Computed values

- BaPdAuSb<sub>2</sub> in No. 11: r2SCAN+rVV10 formation energy -0.80 eV per atom
- LaSe<sub>2</sub> (lanthanum diselenide) in No. 100: r2SCAN+rVV10 formation energy -2.04 eV per atom
- Cs<sub>2</sub>InVBr<sub>6</sub> in No. 225: r2SCAN+U+rVV10 formation energy -1.42 eV per atom
- Ti3Au4 in I4/mmm: DFT-r2SCAN formation energy -0.47 eV per atom
- VPdCu in No. 129: DFT-r2SCAN formation energy -0.13 eV per atom
- Sr<sub>4</sub>PdGa in No. 15: DFT-r2SCAN formation energy -0.36 eV per atom
- Ba<sub>2</sub>CaLaTe<sub>4</sub> in No. 10: r2SCAN+rVV10 formation energy -1.97 eV per atom
- AlSBr in No. 12: r2SCAN+rVV10 formation energy -1.25 eV per atom